r2SCAN ΔSCF on r2SCAN+rVV10 geometries run on bare β-Si3N4(0001), C atom (bonded to 2 F and C) of intact adsorbed hexafluorobutadiene, coverage 0.67 per nm² (remark: its lab check passed, but had no case like this; the surface is metastable, as it has a lower form; at best metastable, as a reacted form is lower; less sure, as electrons probably drifted into a level that the hole pulls down) finished: BE(C 1s) relative to E_vac of the surface prior to adsorption (single-line experimental calibration) = 296.48 eV
HSE06 ΔSCF on r2SCAN+rVV10 geometries run on amorphous HfO2 with 6.7 OH per nm², C atom (in C9H17N2Zr; bonded to 3 H and N; C-N 1.47 Å) of the adsorbed product of the step O-H* + ZrCp(NMe2)3 → O-Zr(C5H5)(NMe2)2* + HNMe2, coverage 0.84 per nm² (remark: its lab check passed, but had no case like this; one small patch, and a learned potential made the glass; the product may have lower forms) finished: BE(C 1s) relative to E_vac of the surface prior to adsorption (single-line experimental calibration) = 290.13 eV
HSE06 ΔSCF on r2SCAN+rVV10 geometries run on bare TiO2 rutile (110) surface, C atom (in C2H5; bonded to 3 H and C) of the adsorbed product of the step ZnEt2 → ZnEt* + Et*, coverage 0.87 × 10¹⁴ cm⁻² (remark: its lab check passed, but had no case like this; the product may have lower forms) finished: BE(C 1s) relative to E_vac of the surface prior to adsorption (single-line experimental calibration) = 289.97 eV
HSE06 ΔSCF on r2SCAN+rVV10 geometries run on surface-hydroxylated (0001) α-Al2O3 (areal density of bridging OH = 15.3 nm⁻²), C atom (bonded to H and 3 C; one of 3 alike) of intact adsorbed Al(iBu)3, coverage 0.73 × 10¹⁴ cm⁻² (remark: its lab check passed, but had no case like this) finished: BE(C 1s) relative to E_vac of the surface prior to adsorption (single-line experimental calibration) = 288.71 eV
r2SCAN ΔSCF on r2SCAN+rVV10 geometries run on F-covered α-cristobalite SiO2(101) (F coverage = 4.9 nm⁻²), C atom (bonded to 3 H and N; one of 8 alike) of intact adsorbed Zr(NMe2)4, coverage 0.61 × 10¹⁴ cm⁻² (remark: its lab check passed, but had no case like this; at best metastable, as a reacted form is lower) finished: BE(C 1s) relative to E_vac of the surface prior to adsorption (single-line experimental calibration) = 291.41 eV